When C-site Na (Na(C)) in 3C-SiC (1E20 defects/cm3 of charge +3, Na relaxes away from the ideal site, no phonon scattering by carriers, single-mode RTA, 300 K) is calculated with r2SCAN + T-matrix and Boltzmann transport (remark: this method missed its lab check on dopants that give free carriers; the defect's scattering is probably a little low; rough, as an atom is too loosely held to be harmonic), the cut-off frequency below which phonon modes account for 50% of the lattice heat conduction is 5.7 THz and the phonon mean free path at 50% cumulative thermal conductivity is 120 nm. When Al-site Ta (Ta(Al)) in wurtzite AlN (charge state +2, free-carrier scattering neglected, defect concentration 1 × 10²⁰ cm⁻³, T = 300 K, RTA) is calculated with PBEsol (partly with r2SCAN force constants) + T-matrix and Boltzmann transport (remark: the same calculation in r2SCAN missed its lab check on dopants that give free carriers; the defect's scattering is probably a little low), the cut-off frequency below which phonon modes account for 50% of the lattice heat conduction is 6.6 THz and the phonon mean free path at 50% cumulative thermal conductivity is 40 nm. When Na on a lattice site (Na(C)) in cubic diamond (C) (charge state 0, 3 unpaired spins, defect concentration 1e20 cm⁻³, at 300 K in the relaxation time approximation) is calculated with r2SCAN + T-matrix and Boltzmann transport (remark: this method missed its lab check; leaves out scattering by the defect's spin or reorientation; rough, as a distortion around the defect is nearly unstable), the cut-off frequency below which phonon modes account for 50% of the lattice heat conduction is 11 THz and the phonon mean free path at 50% cumulative thermal conductivity is 230 nm.